Simulation summary

low-cristobalite SiO2(101) (single-silanol coverage: 4.9 nm⁻²), band of the O-H stretch of hydrogen-bonded OH bonded to Si (the higher in wavenumber of 2 such; one mode per cell) at the reacting site after the step O-H* + Mo(NtBu)2(NMe2)2 → O-Mo(NtBu)2(NMe2)* + HNMe2, 1.6 nm² supercell / rev-vdW-DF2 (remark: not checked against measurements; the product may have lower forms) / IR band intensity per simulation cell (electric field along the surface normal): 16 km/mol
OH-covered monoclinic HfO2(-111) (2.3 terminal OH nm⁻², 2.3 bridging OH nm⁻²), band of the O-H stretch of OH bonded to two Hf (one mode per cell) at the reacting site after the step O-H* + HfCl4 → O-HfCl3* + HCl, 1.3 nm² supercell / r2SCAN+rVV10 (remark: not checked against measurements; the product may have lower forms) / IR band intensity per simulation cell (electric field along the surface normal): 1.9 km/mol
β-Si3N4(0001) with 6.0 NH2 and 6.0 NH per nm², band of the wag of NH2 bonded to Hf and Si (mixed with the twist of NH2 bonded to Hf and Si; the higher in wavenumber of 2 such; one mode per cell) at the reacting site after the step N-HfCl3* + NH3 → N-HfCl2(NH2)* + HCl (earlier: HfCl4 binds at N-H and loses Cl as HCl), 1.5 nm² cell / r2SCAN+rVV10 (remark: not checked against measurements; the product may have lower forms) / IR band intensity per simulation cell (electric field along the surface normal): 17 km/mol
pristine Ru(0001), band of the rock of CH3 bonded to three Ru (the lower in wavenumber of 2 such; one mode per cell) at the reacting site before the step Me* + H* → CH4 (earlier: CH4 dissociates at a bond to H), 1.0 nm² supercell / GGA-PBEsol (remark: not checked against measurements) / IR band intensity per simulation cell (electric field along the surface normal): 0.6 km/mol
clean (2 × 1) Si(001) surface, band of the antisymmetric deformation of GeH3 bonded to Si (2 modes per cell) at the reacting site after the step GeH4(g) → GeH3* + H* (at the two atoms of one dimer (bare Si and bare Si)), 2.4 nm² supercell / GGA-PBEsol (remark: not checked against measurements; the product may have lower forms) / IR band intensity per simulation cell (electric field along the surface normal): 1.4 km/mol
clean Si0.25Ge0.75(001)-2×1, band of the Si-Si stretch of SiH bonded to two Cl and Si (mixed with the motion of the slab's own bonds; symmetric Si-Cl stretch of Cl bonded to Si; one mode per cell) at the reacting site after the step SiH2Cl2(g) → SiHCl2* + H* (at the two atoms of one dimer (bare Si and bare Si)), 2.5 nm² supercell / GGA-PBEsol (remark: not checked against measurements; the product may have lower forms) / IR band intensity per simulation cell (electric field along the surface normal): 4.5 km/mol
Ge(100)-(2×1) with the dangling bond of each dimer atom saturated by H, band of the umbrella of CH3 bonded to N (3 modes per cell) at the reacting site after the step Ge-H* + Hf(NEtMe)4 → Ge-Hf(NEtMe)3* + HNEtMe, 1.3 nm² supercell / rev-vdW-DF2 (remark: not checked against measurements; the product may have lower forms) / IR band intensity per simulation cell (electric field along the surface normal): 7.1 km/mol
hydroxylated alpha-Al2O3 (0001) carrying 15.3 × 10¹⁴ bridging OH/cm², band of the O-H stretch of OH bonded to two Al (the higher in wavenumber of 2 such; 3 modes per cell) at the reacting site before the step O-H* + HfI4 → O-HfI3* + HI, 1.4 nm² supercell / r2SCAN+rVV10 (remark: not checked against measurements) / IR band intensity per simulation cell (electric field along the surface normal): 37 km/mol
saturated AlN(10-10) with one Al–NH2 bond per topmost Al and one N–H bond per topmost N, band of the antisymmetric N-H stretch of hydrogen-bonded NH2 bonded to Al (one mode per cell) at the reacting site after the step N-H* + Hf(NMe2)4 → N-Hf(NMe2)3* + HNMe2, 0.9 nm² supercell / rev-vdW-DF2 (remark: not checked against measurements; the product may have lower forms) / IR band intensity per simulation cell (electric field along the surface normal): 5.6 km/mol
hydroxylated (111) surface of bixbyite In2O3 with a bridging OH density of 3.4 nm⁻², band of the bend of OH bonded to three In (the lower in wavenumber of 2 such; 3 modes per cell) at the reacting site after the step O-H* + HfCl4 → O-HfCl3* + HCl, 1.8 nm² supercell / GGA-PBEsol (remark: not checked against measurements; the product may have lower forms) / IR band intensity per simulation cell (electric field along the surface normal): 14 km/mol
clean AlAs(110), band of the rock of CH3 bonded to C (mixed with the C-C stretch of CH3 bonded to C; the 3rd highest in wavenumber of 3 such; 3 modes per cell) at the reacting site after the step AsH2C(CH3)3(g) → AsHC(CH3)3* + H* (at two bonded surface atoms (bare Al and bare As)), 1.4 nm² supercell / r2SCAN+rVV10 (remark: not checked against measurements; the product may have lower forms) / IR band intensity per simulation cell (electric field along the surface normal): 0.1 km/mol